Calculated properties

Formula & Space group & System & Functional & Result \\
\hline
orthorhombic Ca$_2$Sn & - & - & r2SCAN+rVV10 & total magnetic moment per atom 0.00 μ_B/atom \\
ScNiP(210) & Pnma & no spin & r²SCAN & surface formation energy 1.40 J m⁻² \\
SrPb$_2$S$_3$ & Immm & - & r2SCAN+rVV10 & computed VBM–CBM gap 1.70 eV \\
CaMn$_2$As$_2$ & P$\bar{3}$m1 & - & r²SCAN & bulk modulus 59 GPa \\
Li3Mg2NbO6 & Fddd & - & G₀W₀@r2SCAN (with r2SCAN's spin-orbit coupling added) & computed direct QP gap (G₀W₀+SOC) 6.20 eV; computed G₀W₀+SOC gap difference E$_g$(direct) − E$_g$(fundamental) 0.04 eV \\
Cu$_{14}$Hg$_6$In$_{14}$BPS$_{34}$ & P1 & - & r2SCANh & computed VBM–CBM gap 0.81 eV \\
Al$_3$TiMo$_6$N$_{12}$ & P312 & - & r²SCAN & total magnetic moment per atom 0.00 μ_B/atom \\
Pd$_4$Be$_3$P & P4/mmm & - & r²SCAN & ρ 7.70 g cm⁻³; energy above the convex hull of competing phases 51 meV per atom; crystal binding energy relative to isolated atoms 4.40 eV atom⁻¹; Fermi-level density of states 0.27 per eV per atom \\
Ir4GeSb3 & P21/m & - & r²SCAN & total magnetic moment per atom 0.00 μ_B/atom \\
Sr$_2$RuTaO$_6$ & P2$_1$/c & - & r²SCAN & ΔE$_f$ -2.75 eV atom⁻¹ \\
Ga$_8$SbBr$_8$Cl$_7$ & P1 & - & rev-vdW-DF2 & total magnetic moment per atom 0.00 μ_B/atom \\
Ac$_2$Mo$_3$S$_{12}$ & C2/c & - & r²SCAN & bulk modulus 27 GPa \\